{"compound": "a-InGaZnO4 at a low density of 5.24 g/cm³", "system": "O atom (bonded to 1 Ga and 3 Zn; 2.78 Å from the defect) at an O vacancy (charge 0; the missing O was bonded to 1 Ga and 2 Zn; nearest metals Ga at 1.6 Å, Zn at 1.7 Å, Zn at 2.1 Å, Zn at 2.9 Å and Ga at 3.0 Å)", "method": "r2SCAN", "remark": "such values missed their lab check; a learned potential made the glass; includes a lasting rearrangement of the glass", "quadrupole coupling C_Q of ¹⁷O [MHz]": 3.40, "field-gradient asymmetry η": 0.89}
{"compound": "amorphous indium gallium zinc oxide with an atomic ratio of In:Ga:Zn = 1:4:1", "system": "O atom (bonded to 3 Ga; to 1 In and 3 Ga without the defect; 3.28 Å from the defect) at an O vacancy (charge +2; the missing O was bonded to 1 In and 2 Ga; nearest metals Ga at 2.4 Å, In at 2.5 Å, Ga at 2.9 Å, Ga at 2.9 Å and Ga at 3.3 Å)", "method": "LAK on r2SCAN geometries", "remark": "such values missed their lab check; a learned potential made the glass", "quadrupole coupling C_Q of ¹⁷O [MHz]": -3.06}
{"compound": "amorphous In-Ga-Zn oxide (In:Ga:Zn = 2:2:1)", "system": "O atom (bonded to 3 Ga; 3.52 Å from the defect) at interstitial H (charge -1; as a hydroxyl; nearest metals Ga at 2.3 Å, In at 2.5 Å, In at 2.7 Å, In at 2.9 Å and Zn at 3.2 Å)", "method": "r2SCAN", "remark": "such values missed their lab check; a learned potential made the glass; metals trap two of the electrons, and in HSE06 such forms are almost never as stable as charge +1", "quadrupole coupling C_Q of ¹⁷O [MHz]": 5.71, "field-gradient asymmetry η": 0.59}
{"compound": "amorphous indium gallium zinc oxide with an atomic ratio of In:Ga:Zn = 2:1:2", "system": "O atom (bonded to 2 In and 2 Zn; 3.44 Å from the defect) at interstitial H (charge -1; as a hydroxyl; nearest metals In at 2.6 Å, Zn at 2.7 Å, In at 2.7 Å, In at 2.7 Å and In at 2.8 Å)", "method": "HSE06 on r2SCAN geometries", "remark": "such values missed their lab check; a learned potential made the glass; it may ionize in a larger cell; metals trap two of the electrons, and in HSE06 such forms are almost never as stable as charge +1; includes a lasting rearrangement of the glass", "quadrupole coupling C_Q of ¹⁷O [MHz]": -1.65}
{"compound": "amorphous In-Ga-Zn oxide (In:Ga:Zn = 1:1:2)", "system": "O atom (bonded to 1 In and 3 Zn; 2.06 Å from the defect) at an O vacancy (charge +2; the missing O was bonded to 2 In and 2 Zn; nearest metals Zn at 1.7 Å, In at 2.6 Å, Ga at 3.0 Å, Zn at 3.1 Å and Zn at 3.2 Å)", "method": "HSE06 on r2SCAN geometries", "remark": "such values missed their lab check; a learned potential made the glass; includes a lasting rearrangement of the glass", "quadrupole coupling C_Q of ¹⁷O [MHz]": 4.27}
{"compound": "amorphous indium gallium oxide with an atomic In:Ga ratio of 1:1", "system": "O atom (bonded to 1 In and 2 Ga at 1.85 to 2.14 Å), quenched, defect-free, sample ID 3", "method": "HSE06 on r2SCAN geometries", "remark": "such values missed their lab check; a learned potential made the glass", "quadrupole coupling C_Q of ¹⁷O [MHz]": 5.91}
{"compound": "amorphous indium zinc oxide with an atomic In:Zn ratio of 5:1", "system": "O atom (bonded to 4 In; 3.07 Å from the defect) at interstitial H (charge -1; as H on metal; nearest metals In at 1.9 Å, In at 2.0 Å, In at 2.2 Å, In at 3.2 Å and Zn at 3.3 Å)", "method": "LAK on r2SCAN geometries", "remark": "such values missed their lab check; a learned potential made the glass; usually not the lowest form at this charge", "quadrupole coupling C_Q of ¹⁷O [MHz]": 3.01}
{"compound": "amorphous indium gallium zinc oxide with an atomic ratio of In:Ga:Zn = 1:3:2", "system": "O atom (bonded to 4 Zn at 1.91 to 2.01 Å), quenched, defect-free, sample ID 5", "method": "HSE06 on r2SCAN geometries", "remark": "such values missed their lab check; a learned potential made the glass", "quadrupole coupling C_Q of ¹⁷O [MHz]": 1.98}
{"compound": "amorphous In-Ga-Zn oxide (In:Ga:Zn = 1:1:4)", "system": "O atom (bonded to 1 In, 1 Ga and 2 Zn; 2.98 Å from the defect) at an O vacancy (charge 0; the missing O was bonded to 1 In, 1 Ga and 1 Zn; nearest metals In at 1.9 Å, Zn at 2.0 Å, Ga at 2.0 Å, Zn at 3.2 Å and Zn at 3.3 Å)", "method": "HSE06 on r2SCAN geometries", "remark": "such values missed their lab check; a learned potential made the glass; it may ionize in a larger cell", "quadrupole coupling C_Q of ¹⁷O [MHz]": 2.29}
{"compound": "amorphous gallium zinc oxide with an atomic Ga:Zn ratio of 1:5", "system": "O atom (bonded to 2 Ga and 1 Zn; 3.38 Å from the defect) at an O vacancy holding one H (charge +1; as H on metal; the missing O was bonded to 1 Ga and 3 Zn; nearest metals Zn at 1.5 Å, Zn at 2.1 Å, Zn at 2.1 Å, Ga at 2.4 Å and Zn at 3.4 Å)", "method": "LAK on r2SCAN geometries", "remark": "such values missed their lab check; a learned potential made the glass", "quadrupole coupling C_Q of ¹⁷O [MHz]": 3.76}
{"compound": "amorphous indium gallium zinc oxide with an atomic ratio of In:Ga:Zn = 3:1:1", "system": "O atom (bonded to 1 In, 1 Ga and 1 Zn at 1.88 to 2.12 Å), quenched, defect-free, sample ID 1", "method": "HSE06 on r2SCAN geometries", "remark": "such values missed their lab check; a learned potential made the glass", "quadrupole coupling C_Q of ¹⁷O [MHz]": 6.01}
{"compound": "amorphous indium gallium oxide with an atomic In:Ga ratio of 3:1", "system": "O atom (bonded to 4 In; 3.41 Å from the defect) at interstitial H (charge -1; as H on metal; nearest metals In at 1.9 Å, In at 2.0 Å, Ga at 3.0 Å, In at 3.1 Å and In at 3.4 Å)", "method": "r2SCAN", "remark": "such values missed their lab check; a learned potential made the glass; usually not the lowest form at this charge; includes a lasting rearrangement of the glass", "quadrupole coupling C_Q of ¹⁷O [MHz]": 2.27, "field-gradient asymmetry η": 0.74}
{"compound": "amorphous indium gallium oxide with an atomic In:Ga ratio of 2:1", "system": "O atom (bonded to 2 In and 1 Ga at 1.84 to 2.21 Å), quenched, defect-free, sample ID 2", "method": "r2SCAN", "remark": "such values missed their lab check; a learned potential made the glass", "quadrupole coupling C_Q of ¹⁷O [MHz]": 6.07, "field-gradient asymmetry η": 0.39}
{"compound": "amorphous indium gallium zinc oxide with an atomic ratio of In:Ga:Zn = 2:1:1", "system": "O atom (bonded to 3 In and 1 Zn; 3.46 Å from the defect) at an O vacancy (charge 0; the missing O was bonded to 1 In and 2 Ga; nearest metals In at 1.5 Å, Ga at 1.7 Å, Ga at 2.8 Å, Zn at 3.2 Å and Zn at 3.3 Å)", "method": "HSE06 on r2SCAN geometries", "remark": "such values missed their lab check; a learned potential made the glass", "quadrupole coupling C_Q of ¹⁷O [MHz]": 1.13}
{"compound": "glassy In2O3", "system": "O atom (bonded to 3 In; 2.90 Å from the defect) at interstitial H (charge -1; as H on metal; nearest metals In at 1.8 Å, In at 2.0 Å, In at 2.5 Å, In at 3.3 Å and In at 3.7 Å)", "method": "LAK on r2SCAN geometries", "remark": "such values missed their lab check; a learned potential made the glass; usually not the lowest form at this charge", "quadrupole coupling C_Q of ¹⁷O [MHz]": 3.31}
{"compound": "amorphous In-Ga oxide (In:Ga = 1:2)", "system": "O atom (bonded to 3 Ga at 1.82 to 1.89 Å), defect-free, quenched sample 1", "method": "r2SCAN with semicore states", "remark": "such values missed their lab check; a learned potential made the glass", "quadrupole coupling C_Q of ¹⁷O [MHz]": 4.98}
{"compound": "amorphous gallium zinc oxide with an atomic Ga:Zn ratio of 1:2", "system": "O atom (bonded to 3 Zn; to 1 Ga and 2 Zn without the defect; 2.63 Å from the defect) at an O vacancy (charge 0; the missing O was bonded to 2 Ga and 2 Zn; nearest metals Ga at 1.6 Å, Ga at 1.7 Å, Zn at 2.6 Å, Zn at 2.8 Å and Zn at 3.3 Å)", "method": "HSE06 on r2SCAN geometries", "remark": "such values missed their lab check; a learned potential made the glass; includes a lasting rearrangement of the glass", "quadrupole coupling C_Q of ¹⁷O [MHz]": 5.38}
{"compound": "amorphous In-Ga-Zn oxide (In:Ga:Zn = 5:1:6)", "system": "O atom (bonded to 2 In, 1 Ga and 1 Zn; 3.26 Å from the defect) at an O vacancy (charge 0; the missing O was bonded to 2 In and 1 Ga; nearest metals Ga at 1.5 Å, In at 1.8 Å, Zn at 3.2 Å, In at 3.3 Å and Zn at 3.4 Å)", "method": "r2SCAN", "remark": "such values missed their lab check; a learned potential made the glass; includes a lasting rearrangement of the glass", "quadrupole coupling C_Q of ¹⁷O [MHz]": 3.80, "field-gradient asymmetry η": 0.58}
{"compound": "amorphous gallium zinc oxide with an atomic Ga:Zn ratio of 2:1", "system": "O atom (bonded to 2 Ga and 1 Zn; 2.85 Å from the defect) (the lower in coupling of 2 such) at an O vacancy holding two H (charge 0; as two H on metals; the missing O was bonded to 3 Ga; nearest metals Ga at 1.6 Å, Ga at 2.2 Å, Ga at 3.1 Å, Zn at 3.2 Å and Ga at 3.3 Å)", "method": "r2SCAN", "remark": "such values missed their lab check; a learned potential made the glass", "quadrupole coupling C_Q of ¹⁷O [MHz]": 3.18, "field-gradient asymmetry η": 0.19}
{"compound": "amorphous indium gallium zinc oxide with an atomic ratio of In:Ga:Zn = 4:2:3", "system": "O atom (bonded to 2 In and 2 Zn at 1.96 to 2.21 Å), quenched, defect-free, sample ID 2", "method": "HSE06 on r2SCAN geometries", "remark": "such values missed their lab check; a learned potential made the glass", "quadrupole coupling C_Q of ¹⁷O [MHz]": -2.93}
{"compound": "amorphous indium gallium zinc oxide with an atomic ratio of In:Ga:Zn = 3:1:2", "system": "O atom (bonded to 2 In and 1 Ga; 3.05 Å from the defect) at interstitial H (charge -1; as a hydroxyl; nearest metals Ga at 2.4 Å, In at 2.6 Å, In at 2.7 Å, Zn at 3.3 Å and In at 3.6 Å)", "method": "r2SCAN", "remark": "such values missed their lab check; a learned potential made the glass; it may ionize in a larger cell; metals trap two of the electrons, and in HSE06 such forms are almost never as stable as charge +1", "quadrupole coupling C_Q of ¹⁷O [MHz]": 4.51, "field-gradient asymmetry η": 0.21}
{"compound": "amorphous In-Ga-Zn oxide (In:Ga:Zn = 5:1:3)", "system": "O atom (bonded to 2 In and 1 Zn at 1.90 to 2.11 Å), defect-free, quenched sample 1", "method": "r2SCAN with semicore states", "remark": "such values missed their lab check; a learned potential made the glass", "quadrupole coupling C_Q of ¹⁷O [MHz]": 3.99}
{"compound": "amorphous indium gallium zinc oxide with an atomic ratio of In:Ga:Zn = 1:2:1", "system": "O atom (bonded to 1 In, 2 Ga and 1 Zn at 1.89 to 2.29 Å), quenched, defect-free, sample ID 3", "method": "HSE06 on r2SCAN geometries", "remark": "such values missed their lab check; a learned potential made the glass; the sign means little, as η is near 1", "quadrupole coupling C_Q of ¹⁷O [MHz]": 0.78}
{"compound": "glassy Ga2O3", "system": "O atom (bonded to 3 Ga; 2.85 Å from the defect) at an O vacancy (charge +2; the missing O was bonded to 3 Ga; nearest metals Ga at 2.0 Å, Ga at 2.1 Å, Ga at 2.7 Å, Ga at 3.0 Å and Ga at 3.0 Å)", "method": "HSE06 on r2SCAN geometries", "remark": "such values missed their lab check; a learned potential made the glass", "quadrupole coupling C_Q of ¹⁷O [MHz]": 4.20}